First-principles data

Calculations on Co<sub>6</sub>HfZrTiSi<sub>6</sub> in #42 with HSE06 (remark: doubtful: it includes the strain energy of another functional's geometry) yield a ΔE<sub>mix</sub> vs. Fmmm Co<sub>6</sub>HfZr<sub>2</sub>Si<sub>6</sub> and Fmmm Co<sub>6</sub>HfTi<sub>2</sub>Si<sub>6</sub> of 2.147 meV atom⁻¹.